CsCl-type RuSi (strained +1.2% in shear between [001] and [110]) was studied in PBEsol, where its avg. NN distance rNN equals 2.506 Å, its shortest Si nearest-neighbour distance equals 2.506 Å and its first-shell Si bond distance (max.) equals 2.535 Å.

Co1 Ge2 Ni1 (Pmc2₁, orthorhombic) (+1.5% equibiaxial strain in (100), other strain components zero) was studied in PBE, where its avg. NN distance rNN equals 2.363 Å, its shortest Co nearest-neighbour distance equals 2.356 Å and its first-shell Co bond distance (max.) equals 2.928 Å.

Within PBEsol, Ge2 Nb1 Si2 Ti3 (Pmmm, orthorhombic) (strained +2.25% in shear between [001] and [010]) is found to have an avg. NN distance rNN of 2.595 Å, a shortest Ti nearest-neighbour distance of 2.572 Å and a first-shell Ti bond distance (max.) of 2.997 Å.

Within r2SCAN, a two-dimensional crystal of C (under an in-plane biaxial strain of +1%) is found to have an avg. NN distance rNN of 1.432 Å, a height difference Δz between the highest and lowest atoms of 0.000 Å, a shortest C nearest-neighbour distance of 1.432 Å and a first-shell C bond distance (max.) of 1.432 Å.

Within rev-vdW-DF2, CdSn3O4 (P4mm) (on the lattice of CuSn3O4) is found to have an avg. NN distance rNN of 2.207 Å and an average Cd-site bond length (4 nearest neighbors) of 2.204 Å.

Within PBEsol, monoclinic WO2 (P21/c) (on the lattice of HfO2) is found to have an avg. NN distance rNN of 2.075 Å and an average W-site bond length (7 nearest neighbors) of 2.134 Å.

A two-dimensional crystal of Nb2 S1 Se2 Te1 (uniaxially strained in-plane by +2%, normal to a shortest lattice vector, remaining dimensions unchanged) was studied in PBEsol, where its avg. NN distance rNN equals 2.550 Å, its height difference Δz between the highest and lowest atoms equals 3.440 Å, its shortest Nb nearest-neighbour distance equals 2.437 Å and its first-shell Nb bond distance (max.) equals 2.820 Å.

Within PBE, Rb2FCl (Pma2) (-1.5% uniaxial strain along [100], other dimensions held) is found to have an avg. NN distance rNN of 2.847 Å, a shortest Cl nearest-neighbour distance of 3.121 Å and a first-shell Cl bond distance (max.) of 3.302 Å.

Hf1 O4 Sr2 (I4/mmm, tetragonal) (lattice fixed to that of Sr₂RhO₄) was studied in PBE, where its avg. NN distance rNN equals 2.119 Å and its average Hf-site bond length (6 nearest neighbors) equals 2.010 Å.

Within PBEsol, Ag1 Al2 Co1 (P4/mmm, tetragonal) (lattice fixed to that of CoCuAl₂) is found to have an avg. NN distance rNN of 2.448 Å and an average Ag-site bond length (14 nearest neighbors) of 2.739 Å.

gamma-CsPbCl₃ (lattice fixed to that of CsPbBr₃) was studied in LDA, where its avg. NN distance rNN equals 2.960 Å and its average distance from the Cl site to its first coordination shell equals 2.907 Å.

Within PBE, N1 Ti1 Zr1 (Cmmm, orthorhombic) (+2% strain along [010], no Poisson relaxation) is found to have an avg. NN distance rNN of 2.166 Å, a shortest N nearest-neighbour distance of 2.110 Å and a first-shell N bond distance (max.) of 2.289 Å.

Co2 Ir1 Pt1 Si4 (Pm, monoclinic) (lattice fixed to that of IrCo₂NiSi₄) was studied in PBEsol, where its avg. NN distance rNN equals 2.272 Å and its average Pt-site bond length (6 nearest neighbors) equals 2.427 Å.

As1 Ga4 P1 Sb2 (R3m, rhombohedral) (lattice fixed to that of In₄PAsSb₂) was studied in PBEsol, where its avg. NN distance rNN equals 2.641 Å and its average Ga-site bond length (4 nearest neighbors) equals 2.712 Å.

Mn3 O1 Pt1 (P4̄m2, tetragonal) (+1.6% strain along [110], no Poisson relaxation) was studied in r2SCAN, where its avg. NN distance rNN equals 2.195 Å, its shortest Mn nearest-neighbour distance equals 2.013 Å and its first-shell Mn bond distance (max.) equals 2.115 Å.

Within PBEsol, In1 Na1 Se2 (R3̄m, rhombohedral) (+2.4% strain along [11̄00], no Poisson relaxation) is found to have an avg. NN distance rNN of 2.830 Å, a shortest Na nearest-neighbour distance of 3.028 Å and a first-shell Na bond distance (max.) of 3.050 Å.

Au1 In2 Sn2 (Aea2, orthorhombic) (+4.5% equibiaxial strain in (001), other strain components zero) was studied in PBEsol, where its avg. NN distance rNN equals 2.897 Å, its shortest In nearest-neighbour distance equals 2.904 Å and its first-shell In bond distance (max.) equals 3.581 Å.

Within PBEsol, Al3 S4 (Fd3̄m, cubic) (strained +3.38% in shear between [001] and [110]) is found to have an avg. NN distance rNN of 2.329 Å, a shortest Al nearest-neighbour distance of 2.290 Å and a first-shell Al bond distance (max.) of 2.439 Å.

Within PBE+D3(BJ), WMoS2Te2 (P3m1) (+2.25% shear strain between [1-100] and [0001]) is found to have an avg. NN distance rNN of 2.541 Å, a shortest S nearest-neighbour distance of 2.418 Å and a first-shell S bond distance (max.) of 2.441 Å.

Al4 Be5 Fe2 (C2/m, monoclinic) (+2.4% equibiaxial strain in (001), other strain components zero) was studied in PBE, where its avg. NN distance rNN equals 2.350 Å, its shortest Al nearest-neighbour distance equals 2.507 Å and its first-shell Al bond distance (max.) equals 3.033 Å.

Sn (P6₃/mmc, hexagonal) was studied in PBE, where its avg. NN distance rNN equals 2.874 Å, its lattice parameter a equals 4.700 Å, its unit cell dimension c equals 15.36 Å and its average Sn-site bond length (4 nearest neighbors) equals 2.879 Å.

Be1 Hg3 S7 Zn3 (R3m, rhombohedral) (lattice fixed to that of BeCd₃Hg₃S₇) was studied in LDA, where its avg. NN distance rNN equals 2.387 Å and its average Zn-site bond length (4 nearest neighbors) equals 2.414 Å.

Within r²SCAN+rVV10, hexagonal Ge₂Bi₂Te₅ (P3̄m1, trigonal) (-1.5% equibiaxial strain in (0001), other strain components zero) is found to have an avg. NN distance rNN of 2.990 Å, a shortest Ge nearest-neighbour distance of 2.955 Å and a first-shell Ge bond distance (max.) of 2.975 Å.

TiBiFe2O6 (R3) (-2.4% uniaxial strain along [0001], other dimensions held) was studied in PBEsol, where its avg. NN distance rNN equals 1.979 Å, its shortest Fe nearest-neighbour distance equals 1.946 Å and its first-shell Fe bond distance (max.) equals 2.124 Å.